First-principles data

| formula | system | functional | remark | result |
|---|---|---|---|---|
| GaN(101̄0) (initially clean) + 9.1 HCl(ads) per nm² | removal of one surface atom as GaCl3(g), 0.99 nm² cell | RPBE//r2SCAN+rVV10 | not checked against measurements; a rebuilt layer, which a real surface needn't reach; an upper bound | removal energy (at the easiest site found, with any ligands taken from the surface) -0.47 eV |
| amorphous InGaZnO₄ with a low mass density of 4.75 g cm⁻³ | Zn atom (bonded to 3 O; to 4 O without the defect; 3.17 Å from the defect) at an O vacancy holding two H (charge +2; as one H on metal and a hydroxyl; the missing O was bonded to 1 In and 3 Zn; nearest metals Zn at 1.9 Å, In at 1.9 Å, Zn at 2.0 Å, Zn at 3.1 Å and Zn at 3.2 Å) | HSE06 on r2SCAN geometries | such values missed their lab check; a learned potential made the glass | quadrupole coupling C_Q of ⁶⁷Zn 47.4 MHz |